a Si dangling bond (backed by three C) near the interface of SiO2 on 4H-SiC(11-20), 0.8 Å into the 4H-SiC from interface 1; HSE06 hybrid DFT (remark: one site in one model; this method missed its lab check); isotropic 29Si hyperfine parameter at the most spin-polarized atom in charge state 0 -663.2 MHz
nitrogen-incorporated SiO2 on Si(001), Si dangling bond (backed by three Si, a model of the Pb1 centre) near the interface, at a depth of 0.6 Å in the Si from interface 2; HSE06 hybrid DFT (remark: one site in one model; this method missed its lab check); isotropic 29Si hyperfine parameter at the most spin-polarized atom in charge state 0 -315.8 MHz